Simulation summary

Calculations on HfO<sub>2</sub>:Be (Pca2₁, 3.12% cation-site substitution, 1.56% of O sites vacant for charge balance) ((111) thin film, in-plane biaxial strain +2%, one Hf<sub>31</sub>BeO<sub>63</sub> quasirandom supercell, homogeneous ferroelectric switching along the Pbcm path in which O²⁻ penetrates the cation planes) with LDA (remark: the same calculation in r2SCAN+rVV10 missed its lab check; real films switch at far lower fields) yield a theoretical intrinsic coercivity from the steepest slope of the polarization-reversal path, forward of 20.3 MV/cm and a theoretical intrinsic coercivity from the steepest slope of the polarization-reversal path, backward of 19.6 MV/cm.
With r²SCAN+rVV10, we obtain for polar orthorhombic HfO<sub>2</sub> (space group Pca2_1) with 6.25% of the cations replaced by Al and 3.12% by W (zero external stress, single Hf<sub>29</sub>Al<sub>2</sub>WO<sub>64</sub> SQS cell, concerted ferroelectric switching via tetragonal geometry) (remark: this method missed its lab check; the tetragonal structure is distorted; real films switch at far lower fields) a theoretical intrinsic coercivity from the steepest slope of the polarization-reversal path, forward of 11.1 MV/cm and a theoretical intrinsic coercivity from the steepest slope of the polarization-reversal path, backward of 11.7 MV/cm.
Calculations on ZrO<sub>2</sub>:Lu (Pca2₁, 6.25% cation-site substitution, 1.56% of O sites vacant for charge balance) ((111)-oriented film at -2% epitaxial strain, biaxial, one Zr<sub>30</sub>Lu<sub>2</sub>O<sub>63</sub> special quasirandom structure, uniform switching through the t-phase) with r²SCAN+rVV10 (remark: this method missed its lab check; probably an upper bound; real films switch at far lower fields) yield a theoretical intrinsic coercivity from the steepest slope of the polarization-reversal path, forward of 7.5 MV/cm and a theoretical intrinsic coercivity from the steepest slope of the polarization-reversal path, backward of 6.6 MV/cm.
Calculations on polar orthorhombic Hf<sub>0.5</sub>Zr<sub>0.5</sub>O<sub>2</sub> (space group Pca2_1) with 3.12% of the cations replaced by Ba and 3.12% by W (zero external stress, single Hf<sub>15</sub>Zr<sub>15</sub>BaWO<sub>64</sub> SQS cell, concerted ferroelectric switching via tetragonal geometry) with PBEsol (remark: the same calculation in r2SCAN+rVV10 missed its lab check; the tetragonal structure is no minimum here, so the path may pass by others; real films switch at far lower fields) yield a theoretical intrinsic coercivity from the steepest slope of the polarization-reversal path, forward of 9.5 MV/cm and a theoretical intrinsic coercivity from the steepest slope of the polarization-reversal path, backward of 10.0 MV/cm.
With r²SCAN+rVV10, we obtain for Mg and Ge co-doped wurtzite GaN (12.5% and 12.5% of cation sites, respectively) (zero pressure, single Ga<sub>36</sub>Mg<sub>6</sub>Ge<sub>6</sub>N<sub>48</sub> SQS realization, uniform (no nucleation or domain walls) switching through the layered hexagonal structure) (remark: this method missed its lab check; real films switch at far lower fields) a theoretical intrinsic coercivity from the steepest slope of the polarization-reversal path, forward of 40.0 MV/cm and a theoretical intrinsic coercivity from the steepest slope of the polarization-reversal path, backward of 40.1 MV/cm.
Calculations on polar orthorhombic (Pca21) ZrO2 with Ge on 6.25% of the cation sites and Ti on 6.25% of the cation sites (stress-free, one quasi-random Zr28Ge2Ti2O64 cell, uniform polarization reversal with oxygen crossing the cation planes, through Pbcm) with PBEsol (remark: the same calculation in r2SCAN+rVV10 missed its lab check; the polar phase is strongly distorted; real films switch at far lower fields) yield a theoretical intrinsic coercivity from the steepest slope of the polarization-reversal path, forward of 15.1 MV/cm and a theoretical intrinsic coercivity from the steepest slope of the polarization-reversal path, backward of 13.5 MV/cm.
With r2SCAN, we obtain for polar orthorhombic ZrO<sub>2</sub> (space group Pca2_1) with 6.25% of the cations replaced by Ca and 12.5% by Ta (zero stress, single Zr<sub>26</sub>Ta<sub>4</sub>Ca<sub>2</sub>O<sub>64</sub> SQS, homogeneous polarization switching via Pbcm, O ions crossing the cation planes) (remark: the same calculation in r2SCAN+rVV10 missed its lab check; real films switch at far lower fields) a theoretical intrinsic coercivity from the steepest slope of the polarization-reversal path, forward of 15.2 MV/cm and a theoretical intrinsic coercivity from the steepest slope of the polarization-reversal path, backward of 18.6 MV/cm.
With r2SCAN, we obtain for polar orthorhombic (Pca21) ZrO2 with Sc on 6.25% of the cation sites, compensating vacancies on 1.56% of the O sites and uncompensated vacancies on 3.12% of the O sites (stress-free, one quasi-random Zr30Sc2O61 cell, uniform polarization reversal through the tetragonal structure) (remark: the same calculation in r2SCAN+rVV10 missed its lab check; probably an upper bound; real films switch at far lower fields) a theoretical intrinsic coercivity from the steepest slope of the polarization-reversal path, forward of 7.1 MV/cm and a theoretical intrinsic coercivity from the steepest slope of the polarization-reversal path, backward of 6.6 MV/cm.